HfZrTiN3 (C2) by DFT-r2SCAN → lattice constant a 5.469 Å, unit cell dimension b 9.477 Å, cell parameter along the c axis 3.161 Å